First-principles data

We ran r2SCAN+U on triclinic FeAl$_{10}$Mo$_{9}$O$_{30}$ (space group P1, triclinic) and found that its maximum on-site magnetic moment is 3.96 μB, its net magnetization is 0.00 T and its energy change from FM to the most stable non-FM ordering is -63 meV per magnetic atom.
We ran r2SCAN on hexagonal MnV$_{2}$Se$_{3}$ (space group P6$_{3}$/mmc, hexagonal) and found that its maximum on-site magnetic moment is 4.37 μB, its net magnetization is 0.00 T and its energy change from FM to the most stable non-FM ordering is -119 meV per magnetic atom.
We ran r2SCAN+U on rhombohedral NiCoSn$_{2}$O$_{6}$ (space group R$\bar{3}$, rhombohedral) and found that its maximum on-site magnetic moment is 2.61 μB, its net magnetization is 0.10 T and its energy change from FM to the most stable non-FM ordering is -3 meV per magnetic atom.
We ran r2SCAN on tetragonal Hf$_{2}$FeCo$_{5}$B$_{2}$ (space group P4/mbm, tetragonal) and found that its maximum on-site magnetic moment is 3.13 μB, its net magnetization is 0.72 T, its modulus of the electron spin polarization P(E$_{F}$) is 89 % and its energy change from FM to the most stable non-FM ordering is 28 meV per magnetic atom.
We ran r2SCAN+rVV10 on monoclinic KSr$_{2}$Cr$_{4}$P$_{4}$ (space group C2/m, monoclinic) and found that its maximum on-site magnetic moment is 2.79 μB, its net magnetization is 0.00 T, its modulus of the electron spin polarization P(E$_{F}$) is 0.00 % and its energy change from FM to the most stable non-FM ordering is -157 meV per magnetic atom.
We ran r2SCAN+rVV10 on orthorhombic VSbO$_{3}$ (space group Pnma, orthorhombic) and found that its maximum on-site magnetic moment is 1.57 μB, its net magnetization is 0.40 T and its energy change from FM to the most stable non-FM ordering is 7 meV per magnetic atom.
When Mg5NiPt2O8 (space group P4/mmm) is calculated with r2SCAN+U, the maximum on-site magnetic moment is 1.58 μB, the net magnetization is 0.00 T, the modulus of the electron spin polarization P(E$_{F}$) is 0.00 % and the energy change from FM to the most stable non-FM ordering is -29 meV per magnetic atom.
We ran r2SCAN+rVV10 on trigonal NbPdAs$_{8}$ (space group P$\bar{3}$1c, trigonal) and found that its maximum on-site magnetic moment is 0.49 μB, its net magnetization is 0.04 T, its modulus of the electron spin polarization P(E$_{F}$) is 24 % and its energy change from FM to the most stable non-FM ordering is 10 meV per magnetic atom.
We ran r2SCAN on triclinic SrCeGd$_{11}$Cu$_{3}$O$_{24}$ (space group P1, triclinic) (remark: the magnetic order is undecided) and found that its maximum on-site magnetic moment is 6.86 μB, its net magnetization is 0.15 T and its energy change from FM to the most stable non-FM ordering is -3 meV per magnetic atom.
When monoclinic Ti$_{6}$O$_{11}$ (space group C2/m, monoclinic) is calculated with r2SCAN (remark: the magnetic order is undecided), the maximum on-site magnetic moment is 0.35 μB, the net magnetization is 0.00 T, the modulus of the electron spin polarization P(E$_{F}$) is 0.00 % and the energy change from FM to the most stable non-FM ordering is -2 meV per magnetic atom.
We ran r2SCAN on Ti6ReO14 (space group P-421m) and found that its maximum on-site magnetic moment is 1.23 μB, its net magnetization is 0.00 T and its energy change from FM to the most stable non-FM ordering is -128.7 meV per magnetic atom.
When tetragonal Fe$_{6}$PtInN (space group I$\bar{4}$m2, tetragonal) is calculated with r2SCAN (remark: the magnetic order is undecided), the maximum on-site magnetic moment is 2.73 μB, the net magnetization is 0.00 T, the modulus of the electron spin polarization P(E$_{F}$) is 0.00 % and the energy change from FM to the most stable non-FM ordering is -2.1 meV per magnetic atom.
When rhombohedral MoSi$_{62}$N (space group R3m, rhombohedral) is calculated with r2SCAN, the maximum on-site magnetic moment is 1.38 μB, the net magnetization is 0.00 T and the energy change from FM to the most stable non-FM ordering is -4 meV per magnetic atom.
We ran r2SCAN on hexagonal Mn$_{3}$Fe$_{7}$Ge$_{6}$ (space group P$\bar{6}$2m, hexagonal) and found that its maximum on-site magnetic moment is 3.39 μB, its net magnetization is 1.46 T, its modulus of the electron spin polarization P(E$_{F}$) is 38 % and its energy change from FM to the most stable non-FM ordering is 10 meV per magnetic atom.
We ran r2SCAN on monoclinic Ho$_{3}$Pt$_{2}$ (space group C2/m, monoclinic) (remark: 4f moments left out) and found that its maximum on-site magnetic moment is 0.06 μB, its net magnetization is 0.03 T and its modulus of the electron spin polarization P(E$_{F}$) is 15 %.
We ran HSE06 on monoclinic RaMo$_{6}$O$_{12}$ (space group C2/m, monoclinic) (remark: the magnetic order is undecided) and found that its maximum on-site magnetic moment is 0.59 μB and its net magnetization is 0.00 T.
We ran r2SCAN on MnBe (space group Pm-3m) and found that its maximum on-site magnetic moment is 2.79 μB, its net magnetization is 1.59 T, its modulus of the electron spin polarization P(E$_{F}$) is 53 % and its energy change from FM to the most stable non-FM ordering is 53 meV per magnetic atom.
We ran r2SCAN+rVV10 on pyrochlore Cd$_{2}$Re$_{2}$O$_{7}$ (remark: the magnetic order is undecided) and found that its maximum on-site magnetic moment is 0.90 μB, its net magnetization is 0.00 T, its modulus of the electron spin polarization P(E$_{F}$) is 0.00 % and its energy change from FM to the most stable non-FM ordering is -4 meV per magnetic atom.
When In12GeSi12Se35 (space group Cm) is calculated with r2SCAN+rVV10, the maximum on-site magnetic moment is 0.32 μB, the net magnetization is 0.00 T and the energy change from FM to the most stable non-FM ordering is -24 meV per magnetic atom.
When triclinic Ag$_{2}$MoO$_{5}$ (space group P$\bar{1}$, triclinic) is calculated with r2SCAN+U, the maximum on-site magnetic moment is 0.29 μB, the net magnetization is 0.00 T and the energy change from FM to the most stable non-FM ordering is -11 meV per magnetic atom.
We ran r2SCAN on GdHf6NbO16 (space group P1) (remark: the magnetic order is undecided) and found that its maximum on-site magnetic moment is 6.84 μB, its net magnetization is 0.29 T and its energy change from FM to the most stable non-FM ordering is 0.0 meV per magnetic atom.
We ran r2SCAN on rhombohedral CeZrAs$_{2}$ (space group R$\bar{3}$m, rhombohedral) (remark: the magnetic order is undecided) and found that its maximum on-site magnetic moment is 0.91 μB, its net magnetization is 0.12 T, its modulus of the electron spin polarization P(E$_{F}$) is 37 % and its energy change from FM to the most stable non-FM ordering is 2 meV per magnetic atom.
We ran r2SCAN+U on tetragonal Ni(BF$_{4}$)F (space group I$\bar{4}$, tetragonal) (remark: the magnetic order is undecided) and found that its maximum on-site magnetic moment is 1.76 μB, its net magnetization is 0.29 T and its energy change from FM to the most stable non-FM ordering is 0.0 meV per magnetic atom.
When tetragonal CrO(PO$_{4}$) (space group P4/n, tetragonal) is calculated with r2SCAN, the maximum on-site magnetic moment is 0.79 μB, the net magnetization is 0.14 T and the energy change from FM to the most stable non-FM ordering is 1 meV per magnetic atom.